Computed values

compound; symmetry; case; method; result
Zr6GaP2; P-62m; +1.5% biaxial strain in the (0001) plane; r2SCAN+D3(BJ)-ATM+SOC; "density of states within about 0.2 eV of the Fermi energy 0.295 states/eV per atom; E_strained − E_unstrained 6.627 meV per atom; direction-averaged in-plane stress σ_ip (positive for tension) 3.695 GPa"
Sn₂Se₃Te; P3m1, no. 156; -; rev-vdW-DF2; density of states within about 0.2 eV of the Fermi energy 0.523 states/eV per atom